Computed values

According to r2SCAN, TiHf3B4 [Pmm2] has a computed band gap Eg of 0.00 eV.